First-principles data

3-atom Rh cluster on bare C54-TiSi2(001), putative ground state, reactive adsorption included by GGA-PBEsol (remark: the same calculation in r2SCAN+rVV10 missed its lab check; may include a change of the surface itself; it reacts with the surface, and a lower structure may well be missing; the thin slab distorts; the surface is metastable, as it has a lower form) -> −E_form per atom of the adsorbed cluster, relative to isolated adatoms (positive = stable) 0.45 eV, excess energy per atom relative to the bulk metal -1.73 eV, per-atom atomization energy of the supported cluster, to free atoms and the bare surface 8.40 eV
supported Mn_6 cluster on Ru(0001) with a quarter-monolayer (2×2) adlayer of hcp-site O, lowest-energy geometry found, no chemical reaction with the support by RPBE (remark: the same calculation in r2SCAN+rVV10 missed its lab check; a larger cell may hold a lower, longer shape; rests on an intact structure that is metastable against reacting with the surface; a cluster reacted with the surface in this method) -> −E_form per atom of the adsorbed cluster, relative to isolated adatoms (positive = stable) 0.26 eV, dissociation energy for loss of one atom as an isolated adatom 0.11 eV, per-atom atomization energy of the supported cluster, to free atoms and the bare surface 2.79 eV, energy to split into supported clusters of 4 and 2 atoms -0.04 eV, energy to split into supported clusters of 3 and 3 atoms -0.04 eV
5-atom Zn cluster on bare β-Si3N4(0001), lowest-energy geometry found, no chemical reaction with the support by r2SCAN+rVV10 (remark: this method missed its lab check; the intact adatom is only metastable; the surface is metastable, as it has a lower form) -> −E_form per atom of the adsorbed cluster, relative to isolated adatoms (positive = stable) 0.17 eV, dissociation energy for loss of one atom as an isolated adatom 0.20 eV
cluster of 2 Mo atoms on adsorbate-free Si(100) in the p(2×2) buckled-dimer reconstruction, lowest-energy geometry found, no chemical reaction with the support by rev-vdW-DF2 (remark: the same calculation in r2SCAN+rVV10 missed its lab check; may include a change of the surface itself; the intact adatom is only metastable; rests on an intact structure that is metastable against reacting with the surface) -> −E_form per atom of the adsorbed cluster, relative to isolated adatoms (positive = stable) 0.12 eV, dissociation energy for loss of one atom as an isolated adatom 0.24 eV
Mg4 cluster on Rh(111), lowest-energy geometry found, no chemical reaction with the support by GGA-PBEsol (remark: the same calculation in r2SCAN+rVV10 missed its lab check) -> −E_form per atom of the adsorbed cluster, relative to isolated adatoms (positive = stable) -0.07 eV, dissociation energy for loss of one atom as an isolated adatom -0.15 eV, excess energy per atom relative to the bulk metal -0.95 eV, per-atom atomization energy of the supported cluster, to free atoms and the bare surface 2.66 eV, energy to split into supported clusters of 2 and 2 atoms -0.10 eV
manganese cluster (n = 3) on a bare ZrN(100) substrate, lowest-energy geometry found, no chemical reaction with the support by RPBE (remark: the same calculation in r2SCAN+rVV10 missed its lab check; the program warned about an electronic state) -> −E_form per atom of the adsorbed cluster, relative to isolated adatoms (positive = stable) 0.46 eV, dissociation energy for loss of one atom as an isolated adatom 0.73 eV, per-atom atomization energy of the supported cluster, to free atoms and the bare surface 1.93 eV
nickel cluster (n = 3) on a bare TiC(100) substrate, lowest-energy geometry found, no chemical reaction with the support by RPBE (remark: the same calculation in r2SCAN+rVV10 missed its lab check) -> −E_form per atom of the adsorbed cluster, relative to isolated adatoms (positive = stable) 0.41 eV, dissociation energy for loss of one atom as an isolated adatom 0.59 eV, excess energy per atom relative to the bulk metal 0.90 eV, per-atom atomization energy of the supported cluster, to free atoms and the bare surface 3.24 eV
tin cluster (n = 3) on a bare TaC(100) substrate, lowest-energy geometry found, no chemical reaction with the support by RPBE (remark: the same calculation in r2SCAN+rVV10 missed its lab check) -> −E_form per atom of the adsorbed cluster, relative to isolated adatoms (positive = stable) 0.06 eV, dissociation energy for loss of one atom as an isolated adatom 0.03 eV, per-atom atomization energy of the supported cluster, to free atoms and the bare surface 2.92 eV
supported Mo_3 cluster on W(110) with a half-monolayer (2×1) adlayer of O in 3-fold hollows, putative ground state, reactive adsorption included by r2SCAN+rVV10 (remark: this method missed its lab check; it reacts with the surface, and a lower structure may well be missing) -> −E_form per atom of the adsorbed cluster, relative to isolated adatoms (positive = stable) 1.24 eV
Ir3 cluster on Al(111), putative ground state, reactive adsorption included by r2SCAN+rVV10 (remark: this method missed its lab check; it reacts with the surface, and a lower structure may well be missing) -> −E_form per atom of the adsorbed cluster, relative to isolated adatoms (positive = stable) 0.58 eV
Zn_6 on single-layer MoTe2, lowest-energy geometry found, no chemical reaction with the support by HSE06+D3(BJ)//r2SCAN+rVV10 (remark: the same calculation in r2SCAN+rVV10 missed its lab check; a larger cell may hold a lower, longer shape) -> −E_form per atom of the adsorbed cluster, relative to isolated adatoms (positive = stable) 0.12 eV, per-atom atomization energy of the supported cluster, to free atoms and the bare surface 0.59 eV, energy to split into supported clusters of 4 and 2 atoms 0.48 eV
In_n cluster (n = 4) adsorbed on a 1T-phase SnS2 monolayer, lowest-energy geometry found, no chemical reaction with the support by r2SCAN+rVV10 (remark: this method missed its lab check) -> −E_form per atom of the adsorbed cluster, relative to isolated adatoms (positive = stable) -0.14 eV, dissociation energy for loss of one atom as an isolated adatom -0.20 eV, per-atom atomization energy of the supported cluster, to free atoms and the bare surface 2.23 eV, energy to split into supported clusters of 2 and 2 atoms -0.15 eV
Sb_n cluster (n = 4) adsorbed on a 1T-phase PtSe2 monolayer, lowest-energy geometry found, no chemical reaction with the support by rev-vdW-DF2 (remark: the same calculation in r2SCAN+rVV10 missed its lab check; the intact adatom is only metastable) -> −E_form per atom of the adsorbed cluster, relative to isolated adatoms (positive = stable) 1.74 eV, dissociation energy for loss of one atom as an isolated adatom 2.71 eV
Ag_5 on clean rutile TiO2(110), lowest-energy geometry found, no chemical reaction with the support by GGA-PBEsol (remark: the same calculation in r2SCAN+rVV10 missed its lab check; depends on the slab's thickness) -> −E_form per atom of the adsorbed cluster, relative to isolated adatoms (positive = stable) 1.07 eV, dissociation energy for loss of one atom as an isolated adatom 1.75 eV, excess energy per atom relative to the bulk metal 1.08 eV, per-atom atomization energy of the supported cluster, to free atoms and the bare surface 2.00 eV, energy to split into supported clusters of 3 and 2 atoms 0.98 eV
cluster of 2 Cu atoms on the bare monoclinic WO3(001) surface, lowest-energy geometry found, no chemical reaction with the support by GGA-PBEsol (remark: the same calculation in r2SCAN+rVV10 missed its lab check) -> −E_form per atom of the adsorbed cluster, relative to isolated adatoms (positive = stable) -0.42 eV, dissociation energy for loss of one atom as an isolated adatom -0.85 eV, excess energy per atom relative to the bulk metal 0.97 eV, per-atom atomization energy of the supported cluster, to free atoms and the bare surface 3.11 eV
a 3-atom Pd cluster on TiN(111), with a full layer of F in the places of the next N, lowest form found, unreacted with the surface by r2SCAN+rVV10 (remark: this method missed its lab check; rests on an intact structure that is metastable against reacting with the surface; an idealized termination) -> −E_form per atom of the adsorbed cluster, relative to isolated adatoms (positive = stable) 0.61 eV, dissociation energy for loss of one atom as an isolated adatom 1.97 eV, per-atom atomization energy of the supported cluster, to free atoms and the bare surface 1.72 eV